Computed values

| compound | system | functional | net spin on all the In atoms [electrons] | net spin on all the O atoms [electrons] |
|---|---|---|---|---|
| cubic In2O3 | vacancy on the In sublattice, charge 0, spin 1/2, on the In site with 6 O at a mean 2.19 Å, about C2 symmetry | PBEsol on HSE06 geometries | 0.00 | 1.00 |